Simulation summary

## Th$_2$RuPtPb (space group Pmc2$_1$, No. 26)
r2SCAN results
formation energy per atom: -0.82 eV/atom